Computed values

## Al₃Sc (L12, Cu3Au structure type), Σ5 (210)[001] symmetric tilt GB, Ru on Sc site, one solute atom per 1.12 nm²
RPBE results
remark: not checked against measurements
segregation energy from a substitutional site in bulk Al3Sc (negative if bound) (most stable site): -0.62 eV